First-principles data

Task: estimate the DFT-PBEsol result for Cl6 Ge2 Pb1 in C2/m.
Answer: formation energy -0.92 eV/atom